First-principles data

binary-encounter-Bethe (BEB) theory on G0W0 levels//ωB97X-D3(BJ) gives gaseous Mg(SiMe3)2 (name: bis(trimethylsilyl)magnesium) (remark: this method missed its lab check) a total electron ionization (EI) cross-section maximum of 31.5 Å².

binary-encounter-Bethe (BEB) theory on Hartree-Fock orbitals with an ωB97M-V threshold predicts that gaseous GaOI (name: iodooxogallium) (remark: this method missed its lab check) has a total electron ionization (EI) cross-section maximum of 9.14 Å².

r²SCAN predicts that an O atom (neighbours Ga at 1.86 Å (which has 4 O), In at 2.06 Å (6 O), In at 2.17 Å (6 O); 3.73 Å from the defect) at an O vacancy with one H 4.1 Å away (charge -1; as H on metal; the missing O was bonded to 3 In and 1 Ga; the metals nearest to the vacant site are In at 1.6 Å, In at 1.7 Å, In at 2.5 Å, In at 3.3 Å and In at 3.4 Å) in amorphous In-Ga-Zn oxide (In:Ga:Zn = 4:1:1) (remark: such values missed their lab check; a learned potential made the glass; it may ionize in a larger cell; metals trap two of the electrons, and in HSE06 such forms are almost never as stable as charge +1) has a ¹⁷O NMR quadrupolar coupling parameter C_Q of 4.48 MHz and an EFG asymmetry parameter η of 0.33.

LAK on r2SCAN geometries predicts that an In atom (bonded to 6 O; 3.81 Å from the defect) at interstitial H (charge +1; as a hydroxyl; nearest metals In at 2.4 Å, In at 2.7 Å, In at 2.8 Å, In at 2.9 Å and In at 3.7 Å) in non-crystalline In₂O₃ (remark: such values missed their lab check, which had only other elements; a learned potential made the glass) has a ¹¹⁵In NMR quadrupolar coupling parameter C_Q of 168 MHz.

HISS + transition-state theory with r2SCAN prefactors gives interstitial oxygen in low-density amorphous InGaZnO₄ (5.53 g/cm³) (mean across sites) (remark: a learned potential made the glass; not checked against measurements; it may sooner change its charge at some sites; a lower hop is often missed) a log10 Γ for the lowest-barrier hop of the extra oxide ion, Γ in s⁻¹, q = -2, 100 °C of -2.1, a log10 Γ for the lowest-barrier hop of the extra oxide ion, Γ in s⁻¹, q = -2, 250 °C of 2.2 and a log10 Γ for the lowest-barrier hop of the extra oxide ion, Γ in s⁻¹, q = -2, 400 °C of 4.6.

GGA-PBEsol gives perovskite CaTiO3 with 2 Nd for Ca and 1 Ca vacancy in 8 formula units (lowest arrangement found, stress-free, space group Pmm2, pseudocubic axes a ≤ b ≤ c) (remark: the same calculation in r2SCAN+rVV10 missed its lab check; the perovskite cell's tilts and polarity may come from its cation order; the cell is polar, so this may be a frozen ferroelectric's response) a soft-mode frequency along the a axis of 45 1/cm, a soft-mode frequency ω_s in the b direction of 113 1/cm, a soft-mode frequency along the c axis of 90 1/cm, a proportion of the ionic dielectric response along a arising from the soft phonon of 0.60, a proportion of the ionic dielectric response along b arising from the soft phonon of 0.26 and a fractional soft-mode contribution to ε_ion along c of 0.34.

r2SCAN+rVV10 predicts that the band of the antisymmetric C-H stretch of CH3 bonded to Al (4 modes per cell) at the reacting site after the step Si-H* + AlMe3 → Si-AlMe2* + CH4 on hydrogen-terminated silicon (100)-(2×1) with one hydrogen atom at each end of every dimer (cell covering 1.2 square nanometres) (remark: not checked against measurements; the product may have lower forms) has an infrared band strength per cell for out-of-plane polarisation of 12 km/mol.

HSE06 predicts that a phosphorus atom occupying a silicon lattice site (PSi) in zircon-type ZrSiO₄ (spin magnetic moments of 0 and 1 μB in charge states +1 and 0, respectively) (remark: one charge is never the lowest (negative U); such values missed their lab check) has a reorganisation energy λ for q = +1, starting at the q = 0 equilibrium geometry of 0.86 eV, a Huang-Rhys parameter for charge state +1, from the relaxed geometry of charge state 0 of 13, an effective phonon energy at charge +1, +1/0 configuration coordinate of 55 meV, an effective phonon energy at charge 0, +1/0 configuration coordinate of 50 meV and an emission linewidth at 0 K for hole capture by the 0 charge state of 0.58 eV.